Computed values

4H-SiC [P63mc], Be_Si–Mg_Si complex, 4H polytype, charge 0, spin 1, on the hexagonal site of Si and the hexagonal site of Si, about C1 symmetry, nucleus: C with 3 Si at 1.86 to 1.90 Å, 5.52 Å from the atom with the most spin by PBEsol on HSE06 geometries (remark: may be spin-contaminated) => isotropic HFCC for ¹³C -1.49 MHz, ¹³C anisotropic hyperfine parameter b (A∥ = a + 2b) -1.10 MHz, local spin population from Voronoi analysis -0.016 electrons
cubic diamond (C), O_C–V_C complex, charge +1, spin 1/2, about Cs symmetry, nucleus: C with 4 C at 1.54 to 1.56 Å, 4.4 Å from the atom with the most spin by r2SCAN on HSE06 geometries (remark: may be spin-contaminated; in a test radical the isotropic part was over 25% off the all-electron value) => isotropic HFCC for ¹³C -22.5 MHz, ¹³C anisotropic hyperfine parameter b (A∥ = a + 2b) -3.62 MHz